Co$_7$O$_{20}$Te$_3$ (P2/m, #10) by r²SCAN+U → net spin moment 0.03 μB per atom